Computed values

[r2SCAN] AgCuGa2Te3S [Cm], ε_biax = +3% in the (001) plane: computed bandgap energy = 0.00 eV
[HSE06] AgV4GaC2 [P-6m2]: computed bandgap energy = 0.00 eV
[DD-PBE0+SOC] Zn4STe3 [R3m]: computed bandgap energy = 1.01 eV
[LDA] LaAl2Si2 [P-3m1]: computed bandgap energy = 0.00 eV